First-principles data

## reaction of adsorbed MoCl5 with adsorbed SiCl3 to adsorbed MoCl4 and adsorbed SiCl4 on Mo/Si-terminated tetragonal MoSi2(110)
rev-vdW-DF2 results
Mo-Cl distance in the transition state (breaking bond): 3.63 Å
Cl-Si distance in the transition state (forming bond): 2.86 Å
magnitude of the transition state's imaginary frequency (rigid slab): 71 cm-1
net Bader charge on the adsorbate in the transition state: -1.78 e
zero-point correction to the forward barrier: -0.01 eV

## bond-breaking step MoCl5* → MoCl4* + Cl* on aluminum-precovered molybdenum (110), 14.3 Al nm⁻², 1.12 nm² of surface per periodic cell
rev-vdW-DF2 results
Mo-Cl distance in the transition state (breaking bond): 3.42 Å
magnitude of the transition state's imaginary frequency (rigid slab): 22 cm-1
net Bader charge on the adsorbate in the transition state: -3.36 e
zero-point correction to the forward barrier: -0.01 eV